r2SCAN meta-GGA gives As at an interstitial site (As_i) in polar orthorhombic zirconia (remark: the guest may have taken a host atom's site; this charge state isn't settled) a net atomic charge of As from Bader analysis, defect charge state -3 of -1.25 e. r²SCAN+rVV10 gives wurtzite GaN with Ca on 16.7% of the cation sites and Ti on 16.7% of the cation sites ((0001) film at -2% biaxial strain, one quasi-random Ga32Ca8Ti8N48 cell) a mean Bader charge on Ga atoms of 1.64 e, a mean Bader charge on Ca atoms of 1.44 e, a mean Bader charge on Ti atoms of 2.01 e and a mean Bader charge on N atoms of -1.67 e.